- Au6Cu5 (Immm): MACE-MPA-0 (machine-learned potential) lowest optical phonon at the zone centre (negative if imaginary) 50.53 cm⁻¹
- Mg3BN3 (P4/mmm), +1.5% biaxial strain in the (100) plane: hybrid DFT (HSE06) lowest optical phonon at the zone centre (negative if imaginary) 150.7 cm⁻¹
- NaBeSb (P4/nmm): SevenNet-0 (machine-learned potential) lowest optical phonon at the zone centre (negative if imaginary) 41.73 cm⁻¹
- YGa3 (Pm-3m), -2% biaxial strain in the (001) plane: DFT (r2SCAN) lowest optical phonon at the zone centre (negative if imaginary) 90.08 cm⁻¹